Formula; Space group; Case; Theory; Average nearest-neighbour interatomic distance [Å]; Shortest Co–X distance (X in the first shell) [Å]; Maximum first-shell bond length around cobalt [Å]
ZrCo6Ge6; No. 191; sheared by +6.75% between the [0001] and [1-100] axes; DFT-PBE; 2.408; 2.351; 2.693